DFT results

Cl4K2Se (space group I4/mmm) by HSE06 → lowest q = 0 optical phonon frequency ν_opt (minus sign if imaginary) 54.92 cm^-1
silver aluminium oxide (space group P63/mmc) by PBEsol → incompressibility 171 GPa